Computed values

3C-SiC in F-43m, Cl on C's site, net spin 0 μB at charge +3 and 1 μB at charge +2; DD-r2SCAN (remark: such values missed their lab check); E(q = +3, Req of q = +2) − E(q = +3, Req of q = +3) 0.14 eV; Huang-Rhys parameter for charge state +3, from the relaxed geometry of charge state +2 1.5; effective vibrational quantum ħΩ at charge +3 along the generalized coordinate Q between charge states +3 and +2 72 meV; E(q = +2, Req of q = +3) − E(q = +2, Req of q = +2) 0.14 eV; Huang-Rhys parameter for charge state +2, from the relaxed geometry of charge state +3 1.5; effective vibrational quantum ħΩ at charge +2 along the generalized coordinate Q between charge states +3 and +2 69 meV